Computed values

- (10-10) BiPd2 surface (P-62m), 20.0 Å thick: PET-MAD-S 1.6 (machine-learned potential) surface energy 0.9 J/m²
- (110) beta-H3RbSi surface, 14.0 Å thick: PET-OMAD-S (machine-learned potential) surface energy 0.1 J/m²
- (110) AuNb surface (P4/mmm), 6.0 Å thick: PET-OMat-S (machine-learned potential) surface energy 1.7 J/m²
- (010) CoLa2O6Pt surface (P21/c), 8.7 Å thick: PET-OMat-S (machine-learned potential) surface energy 1.1 J/m²
- (010) Be2Te3Zn surface (Cc), 18.3 Å thick: LDA (remark: doubtful: it includes the strain energy of another functional's geometry) surface energy 0.6 J/m²
- Na2Li2HfO4 (C2/m), (001) surface, 18.4 Å film: SevenNet-l3i5+D3(BJ) (machine-learned potential) surface energy 0.8 J/m²
- (100) AlAsIn2N2 surface (Imm2), 9.2 Å thick: SOGGA (remark: doubtful: it includes the strain energy of another functional's geometry) surface energy 1.0 J/m²
- powellite (CaMoO4), (101)-oriented surface, 9.5 Å thick: AM05 (remark: doubtful: it includes the strain energy of another functional's geometry) surface energy 0.6 J/m²